DFT results

| crystal | symmetry | theory | result |
|---|---|---|---|
| ErTmH2I4 | P-6m2 | r2SCAN+rVV10 | electron effective mass 0.75 mₑ |
| PtMgBiO$_6$ | P4$_2$nm, no. 102 | r2SCAN | electric field gradient (EFG) V$_{zz}$ at bismuth nuclei 19.2 ×10²¹ V/m²; EFG asymmetry (Bi) 0.24; magnitude of C$_Q$(Bi) 196 MHz; Bi NQR frequency ν$_{NQR}$ (highest line) 32.5 MHz; electric field gradient (EFG) V$_{zz}$ at magnesium nuclei 0.78 ×10²¹ V/m²; EFG asymmetry (Mg) 0.12 |
| Mo$_3$W$_4$V$_2$ | P$\bar{3}$m1, no. 164 | r2SCAN | formation energy from the elements -0.08 eV/atom |
| AlWCo$_2$ | P4/mmm, no. 123 | r2SCAN | largest local spin moment inside an integration sphere 1.17 μB |
| Cr$_2$SbS$_2$ | P2$_1$/m, no. 11 | r2SCAN | largest local spin moment inside an integration sphere 2.60 μB |
| ThLi$_2$Rb$_2$Te$_4$ | C2/m, no. 12 | r2SCAN+rVV10 | occupied Te 5s band center relative to the valence band maximum -9.62 eV; electron occupation of the 5p subshell per tellurium atom 4.9; occupied Te 5p band center relative to the valence band maximum -1.23 eV |
| BiCaBa$_2$O$_6$ | R$\bar{3}$, no. 148 | r2SCAN | magnitude of m$_s$(O) with SOC 0.16 μB; net μ$_{spin}$ (SOC) 1.00 μB per formula unit |
| V$_2$MnBaK$_2$O$_8$ | P$\bar{3}$m1, no. 164 | r2SCAN+U shifted to the HSE06 gap | n(0) 1.94; high-frequency dielectric constant 3.76; RI at 589 nm 1.99; long-wavelength birefringence 0.036; optical anisotropy Δn (589 nm) 0.033; constringence 26 |